Measurements on Y2S3 (P21/m) find a refractive index of 2.61 (at 589 nm, only one index listed). r2SCAN+rVV10 shifted to the HSE06 gap predicts that yttrium sesquisulfide (Y2S3) [C2/m] has a refractive index at 589 nm normal to the ab plane of 2.47, an index of refraction for b-polarized light (589 nm) of 2.50 and a na(589 nm) of 2.51.
r2SCAN+rVV10 shifted to the HSE06 gap predicts that Rb2PtBr4 [I4/mmm] has a real part of the refractive index at 589 nm with the electric field perpendicular to c of 1.91 and a n (E ∥ c, λ = 589 nm) of 1.68.